{"formula": "a-InGaZnO4", "case": "O atom (bonded to 1 In, 1 Ga and 2 Zn; 3.55 Å from the defect) at interstitial H (charge -1; as a hydroxyl; nearest metals Ga at 2.5 Å, Ga at 2.5 Å, Ga at 2.8 Å, Ga at 2.9 Å and In at 3.0 Å)", "xc": "r²SCAN", "remark": "not checked against measurements; a learned potential made the glass; metals trap two of the electrons, and in HSE06 such forms are almost never as stable as charge +1; includes a lasting rearrangement of the glass; without the cell's charged background, about 0.2 eV higher per unit of positive charge; with the core hole its sign may differ", "initial-state ΔBE(O 1s) vs. the O mean in the defect-free film [eV]": 0.24, "initial-state chemical shift of the O 1s XPS binding energy from the same atom's defect-free value [eV]": -0.24}